First-principles data

Sc2S3 (C2/c), (010) surface, 16.3 Å film
functional: DFT (PBEsol)
electron affinity χ: 4.50 eV

Cs2TeO2F4(010) surface (C2/m), 6.3 Å film
functional: DFT (PBEsol)
ionisation energy: 5.87 eV